Computed values

Q: What does an independent-particle absorption spectrum (r²SCAN+rVV10, shifted to HSE06's gap) give for MgCdI4 in Cm (gap: HSE06, wavelength: 589, thickness: 500)?
A: The Abbe number is 18.0.

Task: estimate the DFT-r2SCAN result for La₂AlSi₂ in Cmcm.
Answer: formation energy -0.7 eV/atom

Q: What does r²SCAN+U give for hexagonal FeInO₃ in P6₃/mmc?
A: The gain of the lowest order found, collinear or not, over the try's own is 13.0 meV per magnetic atom, the gain of a non-collinear order with the crystal held is 16.8 meV per magnetic atom, the angle between the nearest spins that lie on no one line is 120 °, the gain of a non-collinear order over the lowest collinear one is 13.0 meV per magnetic atom, the gain of a non-coplanar order over the lowest flat or collinear one is 0.0 meV per magnetic atom and the lead of the lowest order, collinear or not, over parallel spins is 202 meV per magnetic atom.

Task: estimate the r²SCAN+rVV10 result for PbGeS₃ in P2₁/c.
Answer: net magnetic moment 0.0 μB/atom

Q: What does DFT-PBE give for PaNTe in P4/nmm?
A: The net magnetic moment is 0.0 μB/atom.

Q: What does DFT-r2SCAN give for NaAg₃Bi₂O₆ in C2/c?
A: The electronic permittivity by r2SCAN is 6.19.

Q: What does DFT-PBE give for Sc₂MgNi₂ in P4/mbm?
A: The density is 4.43 g/cm³, the energy above competing phases is 4 meV/atom, the cohesive energy is 4.25 eV/atom and the states at Fermi level is 0.89 per eV per atom.

Q: What does r²SCAN+rVV10 give for Rb2SeO3 in P-3m1?
A: The volume is 21 Å³/atom.

Q: What does r²SCAN+U+rVV10 give for MnNbI₆ in P3̄1m (remark: the magnetic order is undecided)?
A: The net magnetic moment is 0.5 μB/atom.

Task: estimate the DFT-r2SCAN result for CsAu3Se2 in P-3m1.
Answer: net magnetic moment 0.0 μB/atom

Q: What does DFT-r2SCAN give for Sr₂SbI in R3̄m?
A: The net magnetic moment is 0.0 μB/atom.

Q: What does r²SCANh give for LiThNSe in R3̄m?
A: The volume is 19 Å³/atom.